Calculations on a lead atom occupying an indium lattice site (Pb$_{\mathrm{In}}$) (site 1 of 2) in In$_{3}$Sc$_{4}$N$_{7}$ in C2/m (8.33% Pb-doped) with DFT (PBE) (remark: doubtful) yield a net spin moment of the cell of 0.443 μB and a largest spin moment on one atom of 0.064 μB.
With PET-OMAD-S (machine-learned potential), we obtain for the Pd$_{2}$GeSi(100) surface in Pmn2$_{1}$ (t$_{film}$ = 3.5 Å) a surface energy of 1.29 J/m2.
Calculations on Zr$_{2}$CN in P4/mmm with PW91 yield a density of states within about 0.4 eV of the Fermi level of 0.254 states/eV per atom and an energy of mixing from ZrN and ZrC in the Fm-3m structure of -47.95 meV/atom.
Calculations on Hf$_{2}$GeSi$_{3}$N$_{8}$ in Pm with DFT (PBE) yield a calculated band gap of 2.17 eV.
Calculations on Zn$_{2}$PBr in R3m with DFT (LDA) (remark: doubtful) yield an elastic constant C44 of 8.85 GPa and a Poisson's ratio (Hill average) of 0.348.
With revPBE+D3(BJ), we obtain for SnGeSi$_{4}$N$_{8}$ in Pm a calculated widest gap near the Fermi level of 2.903 eV and a calculated gap between filled and empty levels of 2.903 eV.
Calculations on a hafnium atom occupying a tantalum lattice site (Hf$_{\mathrm{Ta}}$) in ReTa in Cmmm (site fraction 1/16) with DFT (PBE) (remark: doubtful: it includes the strain energy of another functional's geometry) yield a substitution energy of 0.03 eV.
Calculations on WSSe in P-3m1 with DFT (LDA) yield a hole mass (harmonic mean over directions) of 0.804 m_e.
With DFT (PBEsol), we obtain for a magnesium atom occupying a scandium lattice site (Mg$_{\mathrm{Sc}}$) (site 3 of 3) in AlSc$_{3}$YN$_{5}$ in Cm (site fraction 1/9) a substitution energy of 3.36 eV.
Calculations on the hexagonal Pd$_{2}$Ge(10-10) surface (t$_{film}$ = 11.6 Å) with DFT (PBE) yield a work function of 4.46 eV.
With DFT (PBEsol), we obtain for Cd$_{2}$Zn$_{2}$S$_{2}$SeTe in Pm a volume of 24.8 Å³/atom.
With DFT (PBE), we obtain for the MgGaScO$_{4}$(11-20) surface in R3m (t$_{film}$ = 6.7 Å) an electron affinity of 2.77 eV.